Computed values

Bi in Si(001) exposed to As at Δμ_As = −0.06 eV by r2SCAN meta-GGA → γ<sub>surf</sub> 0.476 J m⁻², threshold chemical potential for clearing -0.960 eV, distance to the nearest phase boundary 0.90 eV, E<sub>segr</sub> -1.97 eV